DFT results

At the r²SCAN ΔSCF level, a pair made of an O-on-N antisite and a missing Si atom in Si$_2$N$_2$O (disilicon dinitride oxide) in Cmc2$_1$ (charge -1, atom: O with 2 Si at 1.62 to 1.63 Å, part of the defect) (remark: such values missed their lab check) shows a change in oxygen 1s binding energy from its perfect-crystal value of -0.30 eV, an initial-state O 1s binding-energy shift with respect to the pristine crystal of -0.42 eV and a core-hole screening component of the oxygen 1s XPS chemical shift vs. the defect-free crystal of 0.12 eV.
At the r²SCAN ΔSCF level, an O atom (neighbours Ga at 1.84 Å (which has 4 O), Zn at 2.19 Å (4 O), In at 2.26 Å (5 O), In at 2.35 Å (5 O); 2.91 Å from the defect) at an O vacancy (charge 0; the missing O was bonded to 2 In, 1 Ga and 1 Zn; nearest metals Ga at 1.7 Å, In at 2.0 Å, In at 2.2 Å, Zn at 2.2 Å and Zn at 3.1 Å) in amorphous multicomponent oxide with In, Ga and Zn cations in a mole ratio of 2:1:1 (remark: not checked against measurements; a learned potential made the glass; it may ionize in a larger cell) shows an E$_B$(O 1s) − ⟨E$_B$(O 1s, defect-free film)⟩ of 0.20 eV.
At the LAK ΔSCF on r²SCAN geometries level, an O atom (neighbours Zn at 1.94 Å (which has 5 O), In at 2.04 Å (6 O), In at 2.05 Å (5 O); 3.16 Å from the defect) at an O vacancy (charge 0; the missing O was bonded to 3 In and 1 Zn; nearest metals In at 1.9 Å, In at 2.0 Å, In at 2.4 Å, Zn at 2.7 Å and Ga at 3.6 Å) in amorphous In-Ga-Zn oxide (In:Ga:Zn = 4:1:1) (remark: not checked against measurements; a learned potential made the glass; it may ionize in a larger cell) shows an E$_B$(O 1s) − ⟨E$_B$(O 1s, defect-free film)⟩ of -0.82 eV.
At the r²SCAN ΔSCF level, an O atom (neighbours Ga at 1.90 Å (which has 3 O), Ga at 1.94 Å (4 O), Zn at 2.12 Å (3 O), In at 2.27 Å (6 O); 2.58 Å from the defect) at an O vacancy holding two H (charge 0; as two H on metals; the missing O was bonded to 2 Ga and 1 Zn; nearest metals Ga at 1.7 Å, Ga at 1.9 Å, Zn at 2.0 Å, Zn at 3.8 Å and In at 3.9 Å) in amorphous InGaZnO$_4$ (remark: not checked against measurements; a learned potential made the glass) shows an E$_B$(O 1s) − ⟨E$_B$(O 1s, defect-free film)⟩ of 0.62 eV.